Computed values

DFT-PBEsol gives a sheet of C2P2Te an electronic density of states near the Fermi level (within about 0.4 eV) of 0.219 states/eV per atom.

HSE06@PBE gives a slab model of the (110) surface of MgO₂Zn (roughly 8 Å in thickness, a {100} face of the cubic parent, outermost zinc substituted with tin) a theoretical bandgap of 3.0 eV.